Computed values

BaSrCa2N8 in P2 / HSE03 / volume: 15 Å³ per atom